Simulation summary

ZrCuAuAl [P6_3mc, no. 186]; r²SCAN; electric field gradient Vzz at Zr: -3.67 ×10²¹ V/m²; ηQ(Zr): 0.00; Zr quadrupolar coupling constant CQ (absolute value): 15.6 MHz; highest nuclear quadrupole resonance frequency of zirconium: 4.69 MHz; electric field gradient Vzz at Cu: 0.67 ×10²¹ V/m²; ηQ(Cu): 0.00
cubic caesium silver iron chloride; r2SCAN+U+rVV10; electric field gradient Vzz at Fe: 0.194 ×10²¹ V/m²; ηQ(Fe): 0.00; electric field gradient Vzz at Cl: 14.6 ×10²¹ V/m²; ηQ(Cl): 0.00; Cl quadrupolar coupling constant CQ (absolute value): 28.8 MHz; highest nuclear quadrupole resonance frequency of chlorine: 14.4 MHz
AgSnF5 [C2/c, no. 15]; r²SCAN; electric field gradient Vzz at Ag: 5.31 ×10²¹ V/m²; ηQ(Ag): 0.67; electric field gradient Vzz at Sn: 19.4 ×10²¹ V/m²; ηQ(Sn): 0.16
NaAuGeTe3 [P21/m]; r2SCAN+rVV10; electric field gradient Vzz at Na: -0.57 ×10²¹ V/m²; ηQ(Na): 0.15; Na quadrupolar coupling constant CQ (absolute value): 1.44 MHz; highest nuclear quadrupole resonance frequency of sodium: 0.724 MHz; electric field gradient Vzz at Ge: -4.82 ×10²¹ V/m²; ηQ(Ge): 0.58